First-principles data

crystal	space group	system	functional	result	measured
ErFe₅Sn	Pnma	-	PBE	formation energy -0.1 eV per atom	-
rock-salt magnesium oxide	-	+4.5% (111) biaxial strain	PBE	static dielectric constant ε_0 15	unstrained MgO (cubic, Fm-3m): static permittivity 9.6
InAl2P3	I-4m2	-	LDA	bulk modulus 83 GPa	-
zinc-blende SiGe	-	-	PBE	calculated energy band gap 0.7 eV	Si0.5Ge0.5 (alloy, amorphous): optical gap 1.43 eV (film, hydrogenated a-Si,Ge:H, about 50 at.% Ge, magnetron sputtered, Tauc plot)